| Formula | Space group | System | Theory | Remark | Resonance frequency for phonon scattering [THz] |
|---|---|---|---|---|---|
| 4H-SiC | P63mc | Ge on C's site, 4H polytype, hexagonal (h) C site, charge +1, 1 unpaired electron | HSE06 (partly with r2SCAN force constants) + T-matrix | not checked against measurements; the defect's scattering is probably a little low; a weak resonance can come from the cell's size; leaves out scattering by the defect's spin or reorientation; rough, as its electronic state depends on the k-points; the force constants are rough | 4.5 |